harmonic transition-state theory on optB88-vdW//rev-vdW-DF2 predicts that the dissociation of adsorbed SiH3Cl into adsorbed SiH3 and Cl on F-covered, Si-terminated tetragonal MoSi2(112) (16.9 F nm⁻²) (1.24 nm² cell) (remark: the same calculation in rev-vdW-DF2 missed its lab check on clean surfaces' barriers; the layer has a lower arrangement that the search missed; the surface itself rearranges; may include a further rebuilding of the surface) has a common logarithm of the reaction probability per surface collision from the gas phase at 300 °C, layer blocking not included of -25.4.